First-principles data

Calculations on a substitutional Li impurity at the Zn site neighboring a substitutional W impurity at the In site (Li$_{Zn}$–W$_{In}$) in InGaZnO$_4$ (space group P2/m, #10) (Ga and Zn arranged in rows, spin-1/2 defect of charge +1, on the In site surrounded by 6 O at 2.19 Å on average, symmetry close to C1) with PBEsol on HSE06 geometries (remark: sensitive to the k-mesh) yield a net spin on all the Ga atoms of 0.01 electrons, a net spin on all the In atoms of 0.07 electrons, a net spin on all the Li atoms of 0.00 electrons, a net spin on all the O atoms of 0.26 electrons, a net spin on all the W atoms of 0.66 electrons and a net spin on all the Zn atoms of 0.01 electrons. With DFT-HSE06, we obtain for a substitutional Zn impurity at the Ga site neighboring a vacant N site (Zn$_{Ga}$–Va$_{N}$) in hexagonal GaN (spin-1/2 center with charge +1, near-Cs symmetry) (remark: this charge is never the stable one) a net spin on all the Ga atoms of 0.58 electrons, a net spin on all the N atoms of 0.34 electrons and a net spin on all the Zn atoms of 0.09 electrons. Calculations on a substitutional Ga impurity at the Zr site neighboring a substitutional Ge impurity at the Zr site (Ga$_{Zr}$–Ge$_{Zr}$) in baddeleyite (ZrO$_2$) (spin-1/2 center with charge 0 and roughly C1 symmetry) with DFT-HSE06 (remark: a lower, rearranged state exists) yield a net spin on all the Ga atoms of -0.01 electrons, a net spin on all the Ge atoms of -0.01 electrons, a net spin on all the O atoms of 1.02 electrons and a net spin on all the Zr atoms of -0.01 electrons. Calculations on a substitutional Ga impurity at the Hf site neighboring a H interstitial defect (Ga$_{Hf}$–H$_{i}$) in ordered Hf$_{0.5}$Zr$_{0.5}$O$_2$ (space group Pc, #7) (polar orthorhombic phase, alternating Hf/Zr (001) layers, charge state +1, S = 1/2, approximately C1 symmetry) with DD-PBE0 on HSE06 geometries (remark: a lower, rearranged state exists) yield a net spin on all the Ga atoms of 0.00 electrons, a net spin on all the H atoms of 0.00 electrons, a net spin on all the Hf atoms of -0.02 electrons, a net spin on all the O atoms of 1.03 electrons and a net spin on all the Zr atoms of -0.01 electrons.